[r²SCAN] tetragonal ThAu2Si2 [No. 139]: volume = 19.1 Å³/atom
[r²SCAN] orthorhombic Th5InAs4 [No. 63]: volume = 27.9 Å³/atom
[r²SCAN] Na2ThIr4Si4 [I4/mmm]: volume = 18.2 Å³/atom
[r²SCAN] monoclinic Ga14RhSiN16 [No. 8]: volume = 11.4 Å³/atom
[r²SCAN+rVV10] trigonal Ba3TeS2 [No. 164]: volume = 35.8 Å³/atom
[LDA] monoclinic Pd5Hg [No. 12]: volume = 14.9 Å³/atom
[r²SCAN] trigonal Ni2Ga2Si [No. 164]: volume = 13.0 Å³/atom
[r²SCAN] BiCdZnO2(PO4) [Pnma]: volume = 13.2 Å³/atom